DFT results

## amorphous Ga2O3, Ga atom (bonded to 4 O; 2.93 Å from the defect) at an O vacancy holding one H (charge +1; as H on metal; the missing O was bonded to 3 Ga; nearest metals Ga at 1.7 Å, Ga at 2.0 Å, Ga at 2.0 Å, Ga at 2.9 Å and Ga at 3.1 Å)
DFT-r2SCAN results
remark: such values missed their lab check; a learned potential made the glass
quadrupole coupling C_Q of ⁷¹Ga: 26.5 MHz
field-gradient asymmetry η: 0.67

## densified a-SiO2, reaction Si-O + HF → Si-F + H-O of one molecule with one Si-O bond, once the molecule has reacted with one 1.65 Å bond between the attacked Si (bonded to 4 O) and the leaving O (bonded to 2 Si, bond angle 124°), selected for its low transition state
r2SCAN+rVV10 results
remark: the glass is a bond-switching model
Bader charge of the attacked Si: 3.28 e
Bader charge of the leaving O: -1.49 e
Bader charge of the molecule's F: -0.85 e
Bader charge of the transferred H: 0.67 e

## gas-phase reaction Al(CH3)2Cl → Al(CH3)2 + Cl
a collision-limit estimate on CCSD(T)//PBE0-D3(BJ) with Lindemann falloff results
remark: not checked against measurements
log10 of an upper bound on the rate constant in s⁻¹ (300 °C, in 100 Pa of N2): -30.2

## porous organosilica glass (SiCOH) with Me/Si = 2/3 (simulation cell: Si27C18O45H54), reaction Si-CH3 + H2 → Si-H + CH4 of one molecule with one Si-CH3 bond, a single typical 1.84 Å bond between the attacked Si (bound to 3 O, 1 C) and the leaving C (bound to 3 H, 1 Si, angles to the bond 111°, 111°, 111°)
r2SCAN+rVV10 results
remark: not checked against measurements; the glass is a bond-switching model
energy of the molecule beside the bond before it reacts (relative to the free gas and the empty glass): -0.08 eV

## V_N near the Si3N4/Si(111) interface, 5.1 Å inside amorphous Si3N4 from interface 2, site with 3 bonds to Si, EF set at EV of Si, exchange with N2 molecules
DFT-r2SCAN results
remark: one site in one model; not converged with the cell's size; not checked against measurements
formation energy (charge +1): 1.97 eV
formation energy (charge 0): 3.42 eV
formation energy (charge -1): 3.66 eV

## gaseous Cu(CO), name: carbonylcopper
binary-encounter-Bethe (BEB) theory on Hartree-Fock orbitals with an ωB97M-V threshold results
remark: not checked against measurements; Hartree-Fock's electronic state may differ from DFT's
electron-impact ionization rate coefficient (Maxwellian electrons, kT = 2 eV): 9e-16 m³/s
electron-impact ionization rate coefficient (Maxwellian electrons, kT = 3 eV): 3.7e-15 m³/s
electron-impact ionization rate coefficient (Maxwellian electrons, kT = 5 eV): 1.4e-14 m³/s
electron-impact ionization rate coefficient (Maxwellian electrons, kT = 10 eV): 4.9e-14 m³/s

## gas-phase dissociative ionization e⁻ + NiCpF → NiCp⁺ + F + 2 e⁻
B2GP-PLYP-D3(BJ)//ωB97X-D3(BJ) results
remark: not checked against measurements
thermochemical threshold energy at 0 K: 12.04 eV

## Br-terminated Si(100)-(2×1) (one Br per dimer atom), one impact of a neutral 50 eV Ar atom, incident along the normal, aimed at a point 0.1 Å from the highest atom, which is Br, on a line that passes 0.10 Å from Br 2.1 Å above the top and 0.70 Å from Si at the top, slab at 0 K
DFT-r2SCAN results
remark: not checked against measurements; one trajectory, not a mean
lasting energy change (of the relaxed slab and whatever left it, at rest, over the untouched slab and the free projectile): 6.61 eV

## a-Al2O3 with 7.2 F atoms/nm², etch step HCl(g) → Cl (on 1 Al) + H (on 1 O) (HCl splitting its H-Cl bond, starting over Al and O), 1.11 nm² supercell
transition-state theory on HSE06-D3(BJ)//r2SCAN+rVV10 results
remark: not checked against measurements; a lower path may exist; a surface atom is also pulled from its site; one patch of a glass that a learned potential made; the surface is metastable, as it has a lower form
log10 of the rate of crossing the barrier in s⁻¹ (from the gas at 1 Torr, per free site, 250 °C): 4.8
log10 of the rate of crossing the barrier in s⁻¹ (from the gas at 1 Torr, per free site, 600 °C): 4.0
log10 of the rate constant of crossing the barrier in s⁻¹ (from the adsorbed state, 25 °C): 6.1
log10 of the rate constant of crossing the barrier in s⁻¹ (from the adsorbed state, 250 °C): 9.1
log10 of the rate constant of crossing the barrier in s⁻¹ (from the adsorbed state, 600 °C): 10.7

## cubic boron nitride, Zn dopant on a B site, charge state -1
HSE06 (partly with r2SCAN force constants) + T-matrix results
remark: not checked against measurements; the defect's scattering is probably a little low; a weak resonance can come from the cell's size
resonant phonon-scattering frequency: 6.9 THz

## gas-phase reaction Hf(SiH3)Cl3 → Hf(SiH3)Cl2 + Cl
a collision-limit estimate on r2SCAN-D4//PBE0-D3(BJ) results
remark: not checked against measurements
log10 of an upper bound on the high-pressure rate constant in s⁻¹ (200 °C): -40.2
log10 of an upper bound on the high-pressure rate constant in s⁻¹ (300 °C): -30.1
log10 of an upper bound on the high-pressure rate constant in s⁻¹ (400 °C): -23.0

## copper (Cu) (Fm-3m), free-standing 3.04 nm thick (100) film, 17 monolayers, 300 K, transport along [011], projected onto atomic spheres
DFT-r2SCAN results
share of the ballistic conductance (layer 1 from the top): 5.5 %
share of the ballistic conductance (layer 2 from the top): 5.8 %
share of the ballistic conductance (layer 3 from the top): 6.0 %
share of the ballistic conductance (layer 4 from the top): 6.1 %
share of the ballistic conductance (layer 5 from the top): 5.9 %
share of the ballistic conductance (layer 6 from the top): 6.0 %